Calculated properties

NbAl3 (niobium trialuminide) (#139), Ta in solid solution, Δμ_i ≤ 0 and vacancy E_f ≥ 0 as the only bounds on the rich limits, no limits from other compounds; PBEsol on r²SCAN geometries (remark: the same calculation in r2SCAN missed its lab check; this route is in doubt); activation energy for Al-vacancy-mediated diffusion at equilibrium under Nb-rich conditions, referenced to the most stable site 2.97 eV; equilibrium activation energy for diffusion by the Al vacancy mechanism, relative to its most stable site (Al-rich limit) 5.80 eV